Calculated properties

Hf₃N [P6₃22] was studied in DFT (LDA), where its formation energy per atom equals -1.18 eV per atom.
Within AM05, ScTiRuFe [F-43m] is found to have a formation energy per atom of -0.39 eV per atom.
BaMg₂P₂ [I4/mmm] was studied in DFT (r2SCAN), where its formation energy per atom equals -1.10 eV per atom.
Within DFT (r2SCAN), SrCuIn₃ [I4mm] is found to have a formation energy per atom of -0.39 eV per atom.
Zr₃PdPtNiAl₃ [P-6] was studied in hybrid DFT (HSE06) (remark: doubtful: it includes the strain energy of another functional's geometry), where its formation energy per atom equals -0.94 eV per atom.
MgHf₃O₄ [Pm-3m] was studied in WC, where its formation energy per atom equals -2.16 eV per atom.
Within r2SCAN+D3(BJ), ZrSSe [P3m1] is found to have a formation energy per atom of -1.72 eV per atom.
Within hybrid DFT (HSE06), La2NiP2 [I4/mmm] is found to have a formation energy per atom of -1.28 eV per atom.
Within DFT (r2SCAN), ordered Cd₀.₈Hg₀.₂Se [R3m] is found to have a formation energy per atom of -0.66 eV per atom.
Ti₂VB₆ [P6/mmm] was studied in DFT (PBEsol), where its formation energy per atom equals -1.01 eV per atom.
Within DFT (r2SCAN), Cs₃At₂IBr₃Cl₃ [Cm] is found to have a formation energy per atom of -1.37 eV per atom.
RhPt₂Al₂ [P-3m1] was studied in DFT (PBEsol), where its formation energy per atom equals -0.85 eV per atom.
Y3Ag4InO8 [R-3m] was studied in DFT (r2SCAN) (remark: doubtful: it includes the strain energy of another functional's geometry), where its formation energy per atom equals -2.19 eV per atom.
HfPtRhIn [F-43m] was studied in hybrid DFT (HSE06), where its formation energy per atom equals -0.95 eV per atom.
RuNiSi₂ [P4mm] was studied in vdW-DF2, where its formation energy per atom equals -0.17 eV per atom.
BaZrS₃ (barium zirconium sulfide) [C2/m] was studied in PET-OMAD-S (machine-learned potential), where its formation energy per atom equals -1.84 eV per atom.
La₄CoIr₃Ge₄ [I-42m] was studied in BEEF-vdW (remark: doubtful: it includes the strain energy of another functional's geometry), where its formation energy per atom equals -0.72 eV per atom.
Within DFT (r2SCAN), InGaAlVAs₄ [Pm] is found to have a formation energy per atom of -0.37 eV per atom.
Within DFT (PBEsol), Ta4Nb5 [P-3m1] is found to have a formation energy per atom of -0.01 eV per atom.
Within DFT (PBEsol), RbKTl₂Ag₄Te₄ [C2/m] is found to have a formation energy per atom of -0.38 eV per atom.
Ge₂PtSe₅S [Cm] was studied in r2SCAN-L (remark: doubtful: it includes the strain energy of another functional's geometry), where its formation energy per atom equals -0.28 eV per atom.
MgNi₂In [P4/mmm] was studied in DFT (LDA) (remark: doubtful: it includes the strain energy of another functional's geometry), where its formation energy per atom equals -0.21 eV per atom.
Within DFT (r2SCAN), Ba₃Zn₂ [P-3m1] is found to have a formation energy per atom of -0.10 eV per atom.
AgSn2Br5 [C2/c] was studied in DFT (LDA) (remark: doubtful: it includes the strain energy of another functional's geometry), where its formation energy per atom equals -0.91 eV per atom.